Computed values

SrCaSn$_2$O$_6$ (No. 44) by SevenNet-0+D3(BJ) (machine-learned potential) -> enthalpy of formation -2.39 eV atom⁻¹
CoAlSb (No. 216) by HSE06 hybrid DFT -> enthalpy of formation -0.18 eV atom⁻¹